Calculated properties

Sc₂S₃ (Pnma)
functional: DFT-PBEsol
E_form: -1.9 eV/atom
measured: Sc2S3 (Fddd): formation enthalpy = -1171.5 kJ/mol (298 K)

ordered Mg₀.₅Zn₁.₅YSi₂ (Fmmm)
functional: r2SCAN-L
E_form: -0.3 eV/atom

YPt5 (F-43m)
functional: optPBE-vdW
E_form: -0.6 eV/atom

Ta₅Nb (Cmmm)
functional: PET-OMat-S (machine-learned potential)
E_form: 0.0 eV/atom

ZrSnO₄ (Pc)
functional: DFT-r2SCAN
E_form: -2.8 eV/atom

In₂GaSb₃ (I4̄m2)
functional: PET-OMAD-S (machine-learned potential)
E_form: -0.1 eV/atom

Au₂CdGeSe₂Te₂ (Fmm2)
functional: r2SCAN+rVV10
remark: doubtful: it includes the strain energy of another functional's geometry
E_form: -0.1 eV/atom

Hf₂TaWC₄ (Cmmm)
functional: DFT-PBEsol
E_form: -0.7 eV/atom

Ga₂B₄N₃P₃ (C222)
functional: DFT-PBEsol
E_form: -0.3 eV/atom

TiMoS3Se (P3m1)
functional: optPBE-vdW
E_form: -1.1 eV/atom

CaCdYZn (P4mm)
functional: DFT-PBEsol
E_form: -0.3 eV/atom

KLaO₂ (P6₃/mmc)
functional: BEEF-vdW
E_form: -2.7 eV/atom

Zr₃C₂N (P3̄m1)
functional: r2SCAN-L
remark: doubtful: it includes the strain energy of another functional's geometry
E_form: -1.4 eV/atom

ordered InP₀.₅As₀.₅ (P2₁/m)
functional: GAM
E_form: 0.0 eV/atom

Zr₃S₂Te₄ (P3m1)
functional: rVV10
E_form: -1.1 eV/atom

InSbS₃ (Cmc2₁)
functional: HSE06+D3(BJ)
E_form: -0.6 eV/atom